Calculated properties

## SiO2(101) (α-cristobalite, 4.9 single silanols/nm²), band of the symmetric C-H stretch of CH3 bonded to O (one mode per cell) at the reacting site after the step O-H* + Hf(MeCp)2Me(OMe) → O-Hf(MeCp)2(OMe)* + CH4, 1.6 nm² surface cell
r²SCAN+rVV10 results
remark: the product may have lower forms
mean bond distance of the stretching bonds: 1.096 angstrom
Cartesian IFC between the bonded atoms in the bond direction: 28.8 eV/Å²

## otherwise unpassivated Si(001)-2×1 surface, band of the Sn-H stretch of SnH bonded to three Si (one mode per cell) at the reacting site before the step Cl* + H* → HCl(g) (at neighbouring atoms of two dimers in one row (Si-Cl and Sn-H)), 2.4 nm² surface cell
GGA-PBEsol results
mean bond distance of the stretching bonds: 1.724 angstrom